Simulation summary

DFT (LDA) run on hexagonal Fe3GaPb2 in P6/mmm finished: total magnetic moment per atom = 0.00 μB/atom
DFT-HSE06 run on HfPtNi2 in P4/mmm finished: bulk elastic modulus = 211 GPa
rMS-RPBEl run on trigonal V6N2O in P-31m finished: density of states within about 0.2 eV of the Fermi energy = 0.734 states/eV per atom
HISS run on monoclinic CrIr2 in C2/m finished: density of states within about 0.4 eV of the Fermi energy = 0.571 states/eV per atom, maximum zone-centre vibrational frequency of the computational cell = 259.4 cm^-1, maximum spin magnetic moment on a single atom = 3.410 μ_B